Computed values

SnPd₂Lu₂Li₂Si (space group R3m) (at the lattice parameters of Li₂Lu₂Pd₂SiGe) was studied in r²SCAN, where its stiffness matrix element C13 equals 68.27 GPa, its stiffness matrix element C33 equals 250.6 GPa, its stiffness matrix element C44 equals 50.14 GPa, its Poisson's ratio (Hill) equals 0.295, its speed of sound (longitudinal, polycrystalline) equals 4.728 km/s and its isotropic aggregate V_S equals 2.548 km/s.
SnNb (space group I4/mmm) (+1.6% [001] uniaxial strain) was studied in SevenNet-0 (machine-learned potential), where its V/N equals 24 A^3/atom.
Within PBEsol, Bi-IV (space group Cmce) is found to have a density of electronic states g(E) within roughly 0.2 eV on either side of the Fermi level of 0.553 states/eV per atom.
Within HSE06, Ba₃As₂Sb (space group P6̄2m) is found to have a calculated min. direct gap of 1.039 eV.
Within LDA, BiRuCa₂O₆ (space group C2/m) is found to have a density of electronic states g(E) within roughly 0.2 eV on either side of the Fermi level of 0.433 states/eV per atom, a spin polarisation near the Fermi level of -31.98 % and a maximum spin magnetic moment on a single atom of 1.331 μB.
Within HSE06, Ag₄S₃ (space group I4₁/amd) is found to have a calculated E_gap of 0.0 eV.
Within B1WC, copper aluminum ditelluride (CuAlTe₂) (space group Pmn2₁) (remark: doubtful) is found to have a calculated min. direct gap of 1.148 eV. Experiment gives CuAlTe2 (chalcopyrite, I-42d) a band gap of 2.06 eV (300 K).
Fe₆Si (space group R3̄m) (2.5 GPa) was studied in PBEsol, where its density of electronic states g(E) within roughly 0.2 eV on either side of the Fermi level equals 0.877 states/eV per atom, its spin polarisation near the Fermi level equals 41.48 %, its maximum spin magnetic moment on a single atom equals 2.245 μB, its E_MAE (easy axis > 0) equals 0.036 meV atom⁻¹, its uniaxial magnetocrystalline anisotropy constant K_u (positive for easy axis) equals 0.548 MJ/m³ and its element-resolved orbital moment for the most magnetic element equals 0.037 μB.
Au2AlInS4 (space group P2221) was studied in MGGAC, where its m_e* equals 0.29 m0.
Within r²SCAN+rVV10, perfluoropentacene (C₂₂F₁₄) (space group P2₁/c) (-1% (010) biaxial strain) is found to have a m_e* of 1.90 m0.
PbNa₂I₄ (space group Imma) (Imma-ordered, unlike-pair fraction 62%) was studied in MS2 (remark: doubtful: it includes the strain energy of another functional's geometry), where its energy difference ΔE with respect to the Cmmm ordered configuration equals 47.77 meV atom⁻¹.
InPd₄Mn₃ (space group I4/mmm) was studied in MACE-MPA-0 (machine-learned potential) (remark: not the ground state), where its formation energy equals -0.3 eV atom⁻¹.
C₁₄H₁₂N₂Se₄ (space group P1̄) was studied in LDA, where its density of electronic states g(E) within roughly 0.4 eV on either side of the Fermi level equals 0.108 states/eV per atom.
BSiAsN₄ (space group R3) was studied in PET-OMat-S (machine-learned potential) (remark: without LO-TO splitting), where its top zone-centre optical mode equals 1251 cm⁻¹.
Li2HSbS4 (space group P1) was studied in r²SCAN, where its formation energy equals -0.7 eV atom⁻¹.
Within r²SCAN, Ba3As2S8 (space group P-3m1) (+1.5% biaxial strain in the (0001) plane) is found to have a median optical transition energy of 6.512 eV, a strain-induced change in total energy of 2.539 meV atom⁻¹ and a ⟨σ_∥⟩ (tension positive) of 1.056 GPa.